{"compound": "amorphous InGaZnO4 of low density (4.75 g/cm³)", "system": "Ga atom (bonded to 4 O; 3.76 Å from the defect) at interstitial H (charge +1; as a hydroxyl; nearest metals Zn at 2.4 Å, Zn at 2.4 Å, Ga at 2.7 Å, In at 2.9 Å and Zn at 3.4 Å)", "method": "HSE06 on r2SCAN geometries", "remark": "such values missed their lab check; a learned potential made the glass", "quadrupole coupling C_Q of ⁷¹Ga [MHz]": 13.6}